Simulation summary

hybrid DFT (HSE06) gives V12PtCa3O32 in P1 an energy of formation of -2.48 eV per atom.
r2SCANh predicts that Zr5Ce3O16 in C222 has an energy of formation of -3.71 eV per atom.